Cu2S3 [Fdd2, orthorhombic] by PBEsol => lowest optical phonon at the zone centre (negative if imaginary) 56.67 cm⁻¹
InGa2BP4 [R3m, rhombohedral] by PBEsol (remark: without LO-TO splitting) => top optical phonon 718 cm⁻¹
ordered YSi1.5Ge0.5 [C222_1, orthorhombic] by PET-OMAD-S (machine-learned potential) => transverse speed of sound in a polycrystal 2.311 km/s, elastic Debye temperature 288.6 K
HgMg5S4Te2 [R3, rhombohedral] by PBEsol (remark: without LO-TO splitting) => top optical phonon 350 cm⁻¹
Cs2MoF5 [P4/mmm, tetragonal] by DSH (remark: not the ground state) => largest spin moment on one atom 2.663 μB
BaIrPdO6 [P312, trigonal], (0001)-plane biaxial strain: -1.6% by MACE-MPA-0 (machine-learned potential) (remark: without LO-TO splitting) => top optical phonon 618 cm⁻¹
L12 NiPt3 by LDA => density of states within about 0.2 eV of the Fermi level 1.599 states/eV per atom, mean Fermi velocity 3.077 10⁵ m/s, spin polarisation near the Fermi level -34.59 %, largest spin moment on one atom 0.521 μB
hexagonal close-packed calcium by HSE06 => density of states within about 0.4 eV of the Fermi level 0.965 states/eV per atom